Computed values

We ran OFR2 on Pb2MgNSb (P4/mmm) and found that its volume is 22.5 Å³ per atom.
We ran optB88-vdW on CO2 (Pbcn) and found that its theoretical smallest direct gap is 6.490 eV.
We ran PBEsol on Cr3Pd7 (C2/m) (no spin) and found that its density of states within about 0.4 eV of the Fermi level is 1.337 states/eV per atom and its energy relative to the ferromagnetic start is 280.5 meV per Cr atom.
We ran PBEsol on YSb2 (P4/nmm) (on the lattice of USb2) and found that its density of states within about 0.4 eV of the Fermi level is 0.652 states/eV per atom.